DFT results

Task: estimate the MACE-MPA-0+D3(BJ) (machine-learned potential) result for an antimony substitutional on phosphorus (site 1 of 2) in monoclinic Al3PAs2 (No. 6) (1 out of 8).
Answer: substitutional energy 1.2 eV

Task: estimate the TM result for Mg substituting for Hf in HfB2 (P-3m1) (1 in 18) (remark: doubtful: it includes the strain energy of another functional's geometry).
Answer: substitutional energy 3.1 eV

Task: estimate the r2SCAN result for Ga substituting for Co in fluorite-type CoSi2 (Fm-3m) (1 in 8).
Answer: substitutional energy 2.3 eV

Task: estimate the r2SCAN result for an antimony substitutional on selenium (6-fold site) in monoclinic Rb2BaSn2Se4 (No. 12) (1 out of 12).
Answer: substitutional energy 2.0 eV

Task: estimate the rev-vdW-DF2 result for an aluminum substitutional on germanium (site 7 of 7) in monoclinic Ge7Si (No. 6) (1 out of 28) (remark: doubtful: it includes the strain energy of another functional's geometry).
Answer: substitutional energy 0.1 eV

Q: What does r2SCAN give for an iodine substitutional on sulfur (3-fold site) in monoclinic LaCuS2 (No. 14) (1 out of 16)?
A: The substitutional energy is 1.9 eV.

Task: estimate the r2SCAN result for a niobium substitutional on titanium (next to 7 Co and 7 Ti) in rhombohedral Ti4Co3 (No. 148) (1 out of 16) (remark: doubtful: the cells may be in different spin or electronic states, so their differences needn't come from the stated change).
Answer: substitutional energy 0.4 eV

Q: What does SCAN+rVV10 give for an indium substitutional on aluminum in tetragonal V2Rh9Al (No. 123) (1 out of 4) (remark: doubtful: it includes the strain energy of another functional's geometry)?
A: The substitutional energy is 1.6 eV.

Task: estimate the BLYP result for an indium substitutional on calcium in CaO (1 out of 27) (remark: doubtful: it includes the strain energy of another functional's geometry).
Answer: substitutional energy 5.0 eV

Q: What does PBEsol give for an aluminum substitutional on niobium in hexagonal Nb3S4 (No. 176) (1 out of 12)?
A: The substitutional energy is 1.4 eV.

Q: What does SevenNet-0 (machine-learned potential) give for a cobalt substitutional on platinum in orthorhombic NbPtSi (No. 62) (1 out of 8)?
A: The substitutional energy is 0.3 eV.

Q: What does PBEsol give for an aluminum substitutional on beryllium in trigonal BeZn3Te4 (No. 156) (1 out of 4)?
A: The substitutional energy is 0.8 eV.

Q: What does LDA give for an indium substitutional on zinc in kesterite Cu2ZnGeS4 (1 out of 4) (remark: doubtful: it includes the strain energy of another functional's geometry)?
A: The substitutional energy is 1.1 eV.

Q: What does TM give for a tin substitutional on indium in trigonal InAl4BAs6 (No. 156) (1 out of 4) (remark: doubtful: it includes the strain energy of another functional's geometry)?
A: The substitutional energy is 0.6 eV.

Task: estimate the PET-OMat-S (machine-learned potential) result for La substituting for Ba in BaSrCa2Cu (P2/m) (1 in 6).
Answer: substitutional energy 0.7 eV

Q: What does PET-OMAD-S (machine-learned potential) give for a lead substitutional on tin in monoclinic Be2Sn2P3As (No. 5) (1 out of 12)?
A: The substitutional energy is 0.9 eV.